According to DFT-r2SCAN, a neutral Ba vacancy (site 2 of 2) in LiBa3Ru2O9 (P-3m1) (30-atom cell) has a mean density of states in a window of roughly ±0.4 eV centred on E_F of 0.634 states/eV per atom.
According to DFT-r2SCAN, the point defect Cᵢ (q = 0) in Hf-Al compound Hf₄Al₃ (Cmmm) (aluminum-rich, 28 atoms/cell) (remark: doubtful) has a defect formation energy of 1.22 eV.
According to v2-sregTM, stannite Cu₂MnGeSe₄ has a mean density of states in a window of roughly ±0.4 eV centred on E_F of 0.171 states/eV per atom, a spin polarization ratio near the Fermi energy of 15.15 % and a maximum site-projected spin moment of 4.139 μB.
At the DFT-r2SCAN level, the point defect V_As (q = 0) (site 5 of 5) in In₅AlAs₅Sb (P3m1) (supercell of 36 atoms) shows a mean outward relaxation of the nearest neighbours around the defect of -0.332 Å and a maximum host-atom displacement of 0.394 Å.
At the SG4 level, the point defect I_Se (site 5 of 5) in Mg₂Cd₄Se₅Te (P1) (1 out of 20) (remark: doubtful: it includes the strain energy of another functional's geometry) shows a ΔE_sub of 0.91 eV.
According to HISS, the (001) surface of CsBF4 (Pnma) (11.5 Å film) (remark: doubtful: it includes the strain energy of another functional's geometry) has a surface energy per unit area of 0.10 J m-2.
At the DFT-PBEsol level, Ba5Au2O8 (I4/mmm) shows a ΔE_f of -1.99 eV atom⁻¹.
At the DFT-r2SCAN level, the point defect Si_Ge (5-fold site) in LaCuNiGe₂ (lanthanum copper nickel germanide) (Cmme) (1 out of 12) shows a mean density of states in a window of roughly ±0.4 eV centred on E_F of 0.416 states/eV per atom.
At the DFT-HSE06 level, the (010) face of Hg₃ZnS₄ (mercury zinc sulfide) (Cm) (d_slab = 4.0 Å) shows a VBM depth below vacuum of 6.23 eV.
At the DFT-HSE06 level, the point defect Ptᵢ (q = 0) in La₃Pt₄Ge₄ (lanthanum platinum germanide) (Immm) (supercell of 33 atoms) shows a mean density of states in a window of roughly ±0.4 eV centred on E_F of 0.440 states/eV per atom.
According to HISS, the (110) face of SrGeF₆ (Fm3̄m) (d_slab = 8.9 Å) (remark: doubtful: it includes the strain energy of another functional's geometry) has a surface energy per unit area of 0.59 J m-2.
According to DFT-r2SCAN, Hf3TiIr2Al16 (I4mm) has a V/N of 16.6 Å³ per atom.